Computed values

| formula | space group | theory | remark | ω_max(Γ) [cm⁻¹] |
|---|---|---|---|---|
| GaPd₂La | #166 | hybrid DFT (HSE06) | without LO-TO splitting | 185 |